PBEsol gives a neutral Ni vacancy (site 1 of 5) in LaScNi10 [Pmmm] (24-atom cell, from the pure elements) a ΔE_f of 1.77 eV.

r²SCAN-L predicts that a neutral Au antisite on the La site (AuLa) in LaCuAuGe₂ [No. 119] (25-atom cell, from the pure elements) (remark: doubtful: it includes the strain energy of another functional's geometry) has a ΔE_f of 4.43 eV.

SevenNet-0 (machine-learned potential) gives a neutral As vacancy defect (VAs) (4-fold site) in Ba₂Ag₄SbAs₃ [No. 115] (30-atom cell, from the pure elements) a ΔE_f of 0.09 eV.

PBEsol predicts that a neutral Sr vacancy defect (VSr) (next to 4 Cu and 10 Sn) in Sr₃Cu₂Sn₇ [No. 10] (24-atom cell, from the pure elements) has a ΔE_f of 2.89 eV.

vdW-DF2 predicts that a neutral Li self-interstitial (Liᵢ) in Li₂HgHF₆ [No. 12] (30-atom cell, from the pure elements) (remark: doubtful: it includes the strain energy of another functional's geometry) has a ΔE_f of -5.20 eV.

BLYP+D3(BJ) predicts that a neutral Zn vacancy defect (VZn) (next to 4 S) in Cd₃Zn₃S₄Se₂ [No. 115] (24-atom cell, from the pure elements) (remark: doubtful) has a ΔE_f of 4.10 eV.

r²SCAN gives a neutral Cs vacancy defect (VCs) in CsBiSTe [No. 160] (28-atom cell, from the pure elements) a ΔE_f of 3.13 eV.

HSE06 gives a neutral Hf antisite on the As site (HfAs) (next to 2 Hf, 4 Pd and 2 Ti) in Hf₂TiPd₄As₄ [No. 1] (33-atom cell, from the pure elements) (remark: doubtful: it includes the strain energy of another functional's geometry) a ΔE_f of 1.13 eV.

r²SCAN gives a neutral As vacancy defect (VAs) (next to 3 Hf and 3 Sr) in SrHf₃As₄ [No. 194] (48-atom cell, from the pure elements) a ΔE_f of 3.40 eV.

LDA gives a neutral H interstitial defect (Hᵢ) in Y₃In₃TiS₈ [No. 166] (30-atom cell, from the pure elements) (remark: doubtful: it includes the strain energy of another functional's geometry) a ΔE_f of 0.93 eV.

PBEsol predicts that a neutral W vacancy defect (VW) (site 2 of 3) in TaW₅Mo₄ [No. 123] (40-atom cell, from the pure elements) has a ΔE_f of 3.49 eV.

PBEsol gives a neutral Hg vacancy defect (VHg) (site 3 of 3) in Hg₅O₄Cl₂ [No. 72] (44-atom cell, from the pure elements) a ΔE_f of 2.98 eV.

r²SCAN+D3(BJ)-ATM+SOC gives a neutral In vacancy defect (VIn) (site 2 of 2) in YScInN₃ [No. 5] (48-atom cell, from the pure elements) (remark: doubtful: it includes the strain energy of another functional's geometry) a ΔE_f of 5.48 eV.

PBEsol predicts that a neutral Cu vacancy (site 1 of 2) in Cu3SbTe4 [I-42m] (40-atom cell, from the pure elements) has a ΔE_f of 0.34 eV.

MACE-MPA-0 (machine-learned potential) predicts that a neutral Ag vacancy defect (VAg) (16-fold site) in CaAg₅ [No. 216] (24-atom cell, Ca-rich) (remark: doubtful: a label or description may not fit the structure that was computed) has a ΔE_f of 0.57 eV.

TM predicts that a neutral Mo-on-Al antisite (14-fold site) in V2Mo2Al3 [R-3m] (28-atom cell, from the pure elements) (remark: doubtful: it includes the strain energy of another functional's geometry) has a ΔE_f of 0.46 eV.

r²SCAN predicts that a neutral Ni vacancy defect (VNi) (12-fold site) in Ni₂CuAl₅ [No. 160] (32-atom cell, from the pure elements) has a ΔE_f of 1.26 eV.

HSE06 predicts that a neutral Pd antisite on the Ge site (PdGe) in Ca₃PdGa₃Ge₂ [No. 157] (54-atom cell, from the pure elements) (remark: doubtful: it includes the strain energy of another functional's geometry) has a ΔE_f of -0.60 eV.

MS0 gives a neutral As-on-B antisite (site 3 of 4) in B3P2As [Pmm2] (24-atom cell, from the pure elements) (remark: doubtful) a ΔE_f of 4.62 eV.

PET-OMat-S (machine-learned potential) predicts that a neutral Ni vacancy (site 1 of 5) in MnNi14As [P4/mmm] (32-atom cell, from the pure elements) has a ΔE_f of 1.41 eV.

SevenNet-0+D3(BJ) (machine-learned potential) gives a neutral Se vacancy defect (VSe) in Sn₂SSe₂Te [No. 12] (24-atom cell, from the pure elements) a ΔE_f of 1.09 eV.

PBEsol predicts that a neutral Pb antisite on the S site (PbS) in Ta₃PbS₆ [No. 193] (40-atom cell, from the pure elements) has a ΔE_f of 3.46 eV.

optPBE-vdW predicts that a neutral Sn vacancy defect (VSn) (site 1 of 6) in ordered Sn₀.₃₇₅Ge₀.₀₆₂₅Si₀.₅₆₂₅ [No. 8] (48-atom cell, from the pure elements) (remark: doubtful: it includes the strain energy of another functional's geometry) has a ΔE_f of 1.31 eV.

r²SCAN+rVV10 gives a neutral Bi interstitial in Bi5SbSe2Te7 [P1] (30-atom cell, from the pure elements) (remark: doubtful: it includes the strain energy of another functional's geometry) a ΔE_f of 2.22 eV.